First-principles data

LDA gives cubic indium monophosphide (F-43m, no. 216) (at 2 GPa) an effective mass of electrons of 0.06 m0. Experimentally, InP (zincblende, F-43m) at ambient pressure has an electron mass of 0.077 m_e (300 K).